Simulation summary

Compound  Space group  System  Theory  Remark  Ionization energy [eV]  measured
HfO2  -  (001)-oriented slab, around 8 angstroms thick, outermost hafnium swapped out for tantalum  PBE  -  3.32  -
(010) Ga3AlAs2P2 surface  Cm  t_film = 7.9 Å  PBEsol  -  5.27  -
anhydrite (CaSO4)  Cmcm  (100) facet, t_film = 3.5 Å  PBEsol  -  7.15  -
HfNBr  Pmmn  sheet, 1 layer  PBE  -  6.10  -
Ge3SSeTe  P3m1  (11-20) surface, 7.9 Å film  AM05  -  4.80  -
(111) SrH2 surface  Fm-3m  t_film = 16.9 Å  HSE06@PBE  -  4.62  -
LaAgO2  R-3m  (11-20) surface, 7.7 Å film  PBE+D3  -  4.32  -
(10-10) ZnTe surface  P6_3mc  t_film = 5.0 Å  PBE+D4  -  4.11  ZnTe (cubic): ionisation energy = 5.76 eV (298 K, photoelectric threshold)
SnPt3S8  P-3m1  2D sheet, number of layers: 1  PBE+D3(BJ)  -  6.14  -
GeSi5  P3m1  (11-20) surface, 7.8 Å film, hydrogen-capped  revTPSS  -  4.79  -
WSTe  R3m  2D sheet, number of layers: 1  LDA  doubtful  6.01  -
TiPBr  P3m1  2D sheet, thickness of 3 layers  r²SCAN+D3(BJ)  doubtful  4.57  -